Calculated properties

[SG4] trigonal Cs3RbNa2P2 [P3m1] (remark: without LO-TO splitting): ω_max(Γ) = 180 cm-1
[r2SCAN] orthorhombic Co2RhNi3Cd6 [Immm]: volume per atom = 15 A^3/atom
[PBEsol] Be4IrGa [F-43m] (remark: doubtful: the gap is so narrow that the bands may be inverted): directional harmonic mean hole mass ⟨1/mh*⟩⁻¹ = 0.225 mₑ
[r2SCAN+rVV10+SOC] monoclinic Au2CdSiSeTe3 [Cm]: directional harmonic mean hole mass ⟨1/mh*⟩⁻¹ = 0.143 mₑ